Simulation summary

V2Ti2Si3Ge in Pm, monoclinic, +2.4% strain applied along the [100] axis by r²SCAN => maximum distance from Ti to its first-shell neighbors 2.823 Å, average strain perpendicular to the loading direction -0.601 %
Ti2SrBaO6 in Imm2, orthorhombic, +1.2% strain applied along the [100] axis by PBEsol => maximum distance from Ti to its first-shell neighbors 2.107 Å, average strain perpendicular to the loading direction -0.200 %
ordered Hf0.25Ti0.75O2 in Cmmm, orthorhombic, -1.5% strain applied along the [010] axis by PBEsol => maximum distance from Ti to its first-shell neighbors 1.979 Å
WTiSi4 in F222, orthorhombic, (001)-plane biaxial strain: -0.8% by PBEsol => maximum distance from Ti to its first-shell neighbors 3.173 Å, strain perpendicular to the (001) plane 0.499 %
TiZrSn2O6 in Pmm2, orthorhombic by PBE => maximum distance from Ti to its first-shell neighbors 1.717 Å
TiSiO4 in Cmmm by PBEsol => maximum distance from Ti to its first-shell neighbors 1.993 Å
TiWO5 in Pm, +2% biaxial strain in the (001) plane by r²SCAN => maximum distance from Ti to its first-shell neighbors 2.175 Å, strain perpendicular to the (001) plane -1.188 %
ordered Hf0.5Ti0.5O2 in C2/m, monoclinic, (001)-plane biaxial strain: +3% by PBEsol => maximum distance from Ti to its first-shell neighbors 2.060 Å, strain perpendicular to the (001) plane -1.644 %
V2TiLiO6 in Cm, monoclinic, (100)-plane biaxial strain: -2.4% by PBEsol => maximum distance from Ti to its first-shell neighbors 2.097 Å, strain perpendicular to the (100) plane 1.914 %
TiVSi4 in Amm2, +3.6% biaxial strain in the (001) plane by PBEsol => maximum distance from Ti to its first-shell neighbors 2.768 Å, strain perpendicular to the (001) plane -2.400 %
Ti2HfPb3O9 in Cmmm, orthorhombic, at p = 8 GPa by r²SCAN => maximum distance from Ti to its first-shell neighbors 1.986 Å, volumetric change -3.986 %
Ti3NbSi2Ge2 in Pmmm, orthorhombic, at p = 7.5 GPa by PBEsol => maximum distance from Ti to its first-shell neighbors 2.900 Å, volumetric change -4.886 %